cubic SnNiAg2 (#225) by SevenNet-0 (machine-learned potential) -> cell volume per atom 17.4 A^3/atom
BaCa2P2 (Cmc21) by MACE-MPA-0 (machine-learned potential) -> cell volume per atom 29.1 A^3/atom